Computed values

Calculations on the reaction Rh(EtCp)(chd)* → Rh(cyclo[C(CHCH3)CHCHCHCH])(chd)* + H* on Rh(111) precovered with 1.3 (EtCp) per nm² (1.57 nm² cell, chd: 1,3-cyclohexadiene) with optB88-vdW//rev-vdW-DF2 (remark: the same calculation in rev-vdW-DF2 missed its lab check on clean surfaces' barriers) yield an activation barrier from the adsorbed reactant of 0.53 eV and an energy of the transition state less that on the clean surface, both relative to the gas of 0.27 eV. With RPBE//rev-vdW-DF2, we obtain for the reaction HCHO* → CH2* + O* on Ru(0001) precovered with 2.0 CH2CHCHCH2 per nm² (1.02 nm² cell) an activation barrier from the adsorbed reactant of 0.93 eV, a reverse activation barrier from the separately adsorbed products of 1.76 eV and an energy of the transition state less that on the clean surface, both relative to the gas of 0.11 eV. With rev-vdW-DF2, we obtain for CHCHCCHO(ads) → CHCHCCO(ads) + H(ads) on the Ir(100) surface (remark: this method missed its lab check) an activation barrier from the adsorbed reactant of 0.73 eV. With r2SCAN+rVV10//rev-vdW-DF2, we obtain for MoO2F2* dissociation to MoOF2* + O* on B/Mo(110) with 23.2 B atoms/nm² (periodic surface cell of 1.12 square nanometres) (remark: the same calculation in rev-vdW-DF2 missed its lab check on clean surfaces' barriers) an activation barrier from the adsorbed reactant of 0.75 eV.